DFT results

Compound	System	Theory	Remark	Result
a bilayer of ZrSSe (Se-Zr-S from the bottom) on SnSe2 in AbC BaC stacking	sites lettered from the bottom, anions in capitals, strained to a common lattice	rev-vdW-DF2	not checked against measurements; sensitive to the choice of valence shells	stacking energy with respect to AbC AcB -11.70 meV per unit cell; d_int (distance between the layers' facing atomic planes) 3.006 angstrom
CdCl2 on HfSe2 in antiparallel stacking halfway between AbC AcB and AbC BaC	stacking written from the bottom layer up, anion sites capitalized, lattice mismatch fully accommodated by strain	HSE06-D3(BJ) on r2SCAN+rVV10 geometries	not checked against measurements; sensitive to the layer spacing, which this method didn't relax	stacking energy with respect to AbC AcB 21.68 meV per unit cell
bilayer of BiTeBr (Te-Bi-Br from the bottom) midway between AbC AcB and AbC BaC stacking	stacking notation starts at the bottom, capitals mark anions	optB86b-vdW	not checked against measurements; sensitive to the choice of valence shells	stacking energy with respect to AbC AcB 18.56 meV per unit cell; d_int (distance between the layers' facing atomic planes) 3.229 angstrom
anti-aligned MgCl2-on-PtS2 bilayer in the AbC BaC registry	stacking written from the bottom layer up, anion sites capitalized, lattice mismatch fully accommodated by strain	optB86b-vdW	not checked against measurements	stacking energy with respect to AbC AcB 1.94 meV per unit cell; d_int (distance between the layers' facing atomic planes) 3.092 angstrom; change in electrostatic potential from the bottom vacuum to the top vacuum 156.5 mV; interlayer C-mode frequency (rigid-layer approximation) 18.1 1/cm; interlayer breathing mode of rigid layers 37.2 1/cm
monolayer ZrSSe on monolayer HfSe2, S-Zr-Se from the bottom, in the stacking halfway between AbC AcB and AbC BaC	stacking written from the bottom layer up, anion sites capitalized, lattice mismatch fully accommodated by strain	rev-vdW-DF2	not checked against measurements; sensitive to the choice of valence shells	stacking energy with respect to AbC AcB 10.31 meV per unit cell; d_int (distance between the layers' facing atomic planes) 3.132 angstrom
bilayer of PtSSe (S-Pt-Se from the bottom) with its upper layer shifted 5/12 of the cell's long diagonal from AbC CbA stacking	sites lettered from the bottom, anions in capitals, AbC AcB is at 1/3	r2SCAN+rVV10	not checked against measurements	stacking energy with respect to AbC AcB 12.09 meV per unit cell; d_int (distance between the layers' facing atomic planes) 3.036 angstrom; change in electrostatic potential from the bottom vacuum to the top vacuum 1320.0 mV
bilayer of PtSSe (S-Pt-Se from the bottom) on PtS2 in AbC BaC stacking	stacking written from the bottom layer up, anion sites capitalized, lattice mismatch fully accommodated by strain	r2SCAN+rVV10	not checked against measurements	stacking energy with respect to AbC AcB 1.55 meV per unit cell; d_int (distance between the layers' facing atomic planes) 2.876 angstrom; change in electrostatic potential from the bottom vacuum to the top vacuum 612.0 mV; interlayer C-mode frequency (rigid-layer approximation) 18.7 1/cm; interlayer breathing mode of rigid layers 28.7 1/cm; interlayer charge transfer (electrons moved from the lower to the upper layer) 4.06 ×10¹² cm⁻²
antiparallel bilayer of MgCl2 on ZrS2 with its upper layer shifted 5/12 of the cell's long diagonal from AbC CbA stacking	AbC AcB at 1/3, sites lettered bottom first, anions capitalized, common strained lattice	r2SCAN+rVV10	not checked against measurements	stacking energy with respect to AbC AcB 7.48 meV per unit cell; d_int (distance between the layers' facing atomic planes) 3.153 angstrom; change in electrostatic potential from the bottom vacuum to the top vacuum 81.5 mV
bilayer of HfSSe (Se-Hf-S from the bottom) on HfSSe (S-Hf-Se from the bottom) midway between AbC AcB and AbC BaC stacking	stacking notation starts at the bottom, capitals mark anions	RPA@PBEsol on r2SCAN+rVV10 geometries	not checked against measurements; sensitive to the layer spacing, which this method didn't relax	stacking energy with respect to AbC AcB 13.03 meV per unit cell
a bilayer of HfSSe (Se-Hf-S from the bottom) on ZrS2 in AbC CbA stacking	sites lettered from the bottom, anions in capitals, strained to a common lattice	r2SCAN+rVV10	not checked against measurements	stacking energy with respect to AbC AcB 65.97 meV per unit cell; d_int (distance between the layers' facing atomic planes) 3.648 angstrom; change in electrostatic potential from the bottom vacuum to the top vacuum 102.5 mV
AbC CbA antiparallel heterostructure with MgCl2 as the upper layer and SnS2 as the lower layer	stacking written from the bottom layer up, anion sites capitalized, lattice mismatch fully accommodated by strain	rev-vdW-DF2	not checked against measurements	stacking energy with respect to AbC AcB 53.24 meV per unit cell; d_int (distance between the layers' facing atomic planes) 3.665 angstrom; change in electrostatic potential from the bottom vacuum to the top vacuum 52.1 mV
bilayer of ZrSSe (S-Zr-Se from the bottom) in AbC BaC stacking	stacking notation starts at the bottom, capitals mark anions	HSE06-D3(BJ) on r2SCAN+rVV10 geometries	not checked against measurements; sensitive to the layer spacing, which this method didn't relax	stacking energy with respect to AbC AcB -1.59 meV per unit cell
a bilayer of PtSSe (S-Pt-Se from the bottom) on SnS2 midway between AbC AcB and AbC BaC stacking	sites lettered from the bottom, anions in capitals, strained to a common lattice	optB86b-vdW	not checked against measurements; sensitive to the choice of valence shells	stacking energy with respect to AbC AcB 16.70 meV per unit cell; d_int (distance between the layers' facing atomic planes) 2.998 angstrom
bilayer of ZrSSe (Se-Zr-S from the bottom) on PtSe2 in AbC BaC stacking	stacking written from the bottom layer up, anion sites capitalized, lattice mismatch fully accommodated by strain	r2SCAN+rVV10	not checked against measurements	stacking energy with respect to AbC AcB -16.36 meV per unit cell; d_int (distance between the layers' facing atomic planes) 3.086 angstrom; change in electrostatic potential from the bottom vacuum to the top vacuum 24.5 mV; interlayer C-mode frequency (rigid-layer approximation) 16.5 1/cm; interlayer breathing mode of rigid layers 31.0 1/cm; interlayer charge transfer (electrons moved from the lower to the upper layer) 0.77 ×10¹² cm⁻²